Calculated properties

strained cells' levels (r2SCAN, without spin-orbit coupling) run on SnAg2BaS4 (space group I222, no. 23) finished: electron deformation potential = 2.0 eV
r²SCAN run on NiZr2Sc (space group Cmcm, no. 63) finished: computed band gap E_g = 0.00 eV
r²SCAN run on LiLaC2N4 (space group P2_1/m, no. 11) finished: modulus of rigidity (G) = 28 GPa, elastic modulus (E) = 75 GPa
r²SCAN run on (20-21) Al3Ti2Hf3 surface (space group P6_3/mcm, no. 193) finished: work function = 3.80 eV
r2SCAN, with independent particles run on MgZr2Ga2 (space group P4/mbm) finished: k_film(248 nm) = 2.18, refractive index n of the film at 248 nm = 2.30
r²SCAN run on Sc3Se4 (space group Cmmm, no. 65) finished: bulk resistivity at room temperature = 27.8 uOhm cm
HSE run on GdInO3 (space group Pnma) finished: computed direct band gap = 4.24 eV, computed E_gap with SO coupling = 4.23 eV
r²SCAN run on Rh6Ho2B (space group Fm-3m, no. 225) finished: heat of formation = -0.82 eV atom⁻¹